Computed values

1. cubic Y2O3 in Ia-3, Zr on Y's site next to a vacancy of O, charge 0, spin 1/2, on the Y site with 6 O at a mean 2.28 Å, about C1 symmetry, nucleus: Y with 5 O at 2.23 to 2.32 Å, 4.3 Å from the atom with the most spin: DD-PBE0 on HSE06 geometries integrated spin magnetization in the atom's Voronoi volume 0.082 electrons
2. RuSi in Pm-3m, in uniaxial strain normal to (110), lateral lattice held: r2SCAN meta-GGA (remark: past the first instability in r2SCAN) elastic strain energy per atom under a tensile strain of 27% 585.4 meV atom⁻¹